{"formula": "IrGe4", "sg": "P3_121", "case": "As replacing Ge (As_Ge) (site 2 of 3), 1 out of 24", "xc": "HSE06 hybrid DFT", "mean density of states in a window of roughly ±0.4 eV centred on E_F [states/eV per atom]": 0.154}
{"formula": "Au6RhZr2", "sg": "C2/m", "case": "(010) surface plane, t_film = 5.8 Å", "xc": "SCAN+rVV10", "remark": "doubtful: it includes the strain energy of another functional's geometry", "surface energy per unit area [J/m^2]": 1.87}
{"formula": "U4ReOsAl6", "sg": "P-3m1", "case": "(10-10) surface, 13.6 Å film", "xc": "r2SCAN meta-GGA", "mean density of states in a window of roughly ±0.2 eV centred on E_F [states/eV per atom]": 0.930, "spin polarization around the Fermi energy [%]": 12.65, "largest local magnetic moment (spin contribution) [Bohr magnetons]": 1.891}
{"formula": "SnZr2Mg", "sg": "I4/mmm", "case": "(100) surface plane, t_film = 4.3 Å", "xc": "GGA-PBEsol", "mean density of states in a window of roughly ±0.2 eV centred on E_F [states/eV per atom]": 1.791}
{"formula": "CsAsH", "sg": "C2/m", "case": "neutral H monovacancy (V_H), relative to the pure elements, supercell of 54 atoms", "xc": "mBEEF", "remark": "doubtful: it includes the strain energy of another functional's geometry", "E_form [eV]": 0.49}
{"formula": "Mn4MoV5", "sg": "P4/mmm", "case": "(101) surface plane, t_film = 11.3 Å", "xc": "OFR2", "WF [eV]": 4.01}
{"formula": "PtRbCsC2", "sg": "P3m1", "case": "(11-20) surface plane, t_film = 5.5 Å", "xc": "HSE06 hybrid DFT", "electron affinity χ [eV]": 0.54}
{"formula": "Ga5Ti2", "sg": "P4/mbm", "case": "(100) surface plane, t_film = 13.6 Å", "xc": "GGA-PBEsol", "mean density of states in a window of roughly ±0.2 eV centred on E_F [states/eV per atom]": 0.816}
{"formula": "D03 GaFe3", "case": "Hg replacing Ga (Hg_Ga), 25% Hg doping", "xc": "v2-sregTM", "remark": "doubtful: the average over energy may be far from the value at the Fermi level itself, and can even change the other way", "mean density of states in a window of roughly ±0.4 eV centred on E_F [states/eV per atom]": 0.868, "spin polarization around the Fermi energy [%]": -42.43}
{"formula": "ThSrK2Se4", "sg": "P2/m", "case": "La replacing Th (La_Th), 1 out of 4", "xc": "HSE06 hybrid DFT", "calculated largest spacing between adjacent energy levels near the Fermi level [eV]": 2.920, "calculated energy gap between occupied and unoccupied states [eV]": 0.000}
{"formula": "Ag3PdLa4", "sg": "Pmm2", "case": "neutral Ag monovacancy (V_Ag) (site 1 of 3), relative to the pure elements, supercell of 32 atoms", "xc": "GGA-PBEsol", "E_form [eV]": 0.93}
{"formula": "AuNi", "sg": "P4/nmm", "case": "(001) surface plane, t_film = 13.9 Å", "xc": "r2SCAN meta-GGA", "magnetization M [μ_B/atom]": 0.35}
{"formula": "GaRhLa", "sg": "P6_3/mmc", "case": "neutral Rh monovacancy (V_Rh), relative to the pure elements, supercell of 24 atoms", "xc": "HSE06 hybrid DFT", "remark": "doubtful: it includes the strain energy of another functional's geometry", "E_form [eV]": 2.18}
{"formula": "Ge2Bi2S5", "sg": "P-3m1", "xc": "rVV10", "CBM effective mass [mₑ]": 0.22}
{"formula": "InPd3", "sg": "P6_3/mmc", "case": "(0001) surface plane, t_film = 15.9 Å", "xc": "HSE06 hybrid DFT", "WF [eV]": 4.71}
{"formula": "Zn5MgS5Se", "sg": "P3m1", "case": "neutral Se-on-S antisite defect (Se_S) (site 5 of 5), relative to the pure elements, supercell of 48 atoms", "xc": "GGA-PBEsol", "E_form [eV]": 0.34}
{"formula": "Ti2TeSe6", "sg": "C2/m", "xc": "SevenNet-0+D3(BJ) (machine-learned potential)", "minimum optical phonon frequency ω_min at the Γ point (imaginary modes negative) [cm-1]": 22.72}
{"formula": "GaZn2Ag", "sg": "P4/mmm", "case": "(110) surface plane, t_film = 7.2 Å", "xc": "DFT-LDA", "remark": "doubtful: it includes the strain energy of another functional's geometry", "surface energy per unit area [J/m^2]": 0.72}
{"formula": "Al2AuZr", "sg": "Cmcm", "case": "(100) surface plane, t_film = 10.2 Å", "xc": "DFT-LDA", "remark": "doubtful: it includes the strain energy of another functional's geometry", "surface energy per unit area [J/m^2]": 1.86}
{"formula": "Ir6CrTi", "sg": "P-6m2", "case": "Au replacing Ir (Au_Ir) (site 2 of 2), 1 out of 18", "xc": "r2SCAN meta-GGA", "lattice parameter a [angstrom]": 5.441, "c lattice constant [angstrom]": 4.356, "mean dopant–neighbour distance over the 12 closest atoms [angstrom]": 2.743, "ΔV_atom/V_atom [%]": 0.818}
{"formula": "Al3FeMn2", "sg": "P4/mmm", "xc": "r2SCAN meta-GGA", "remark": "doubtful: it includes the strain energy of another functional's geometry", "E_form [eV atom⁻¹]": -0.23}
{"formula": "Y8P4Se3", "sg": "C2/m", "xc": "v2-sregTM", "mean density of states in a window of roughly ±0.4 eV centred on E_F [states/eV per atom]": 0.366}
{"formula": "ZnRuBa2N", "sg": "P4/mmm", "case": "O replacing N (O_N), 1 out of 6", "xc": "HISS", "mean density of states in a window of roughly ±0.4 eV centred on E_F [states/eV per atom]": 0.452}
{"formula": "RhRuHf2", "sg": "Fm-3m", "case": "Pd replacing Rh (Pd_Rh), 1 out of 8", "xc": "GGA-PBEsol", "mean density of states in a window of roughly ±0.4 eV centred on E_F [states/eV per atom]": 0.718}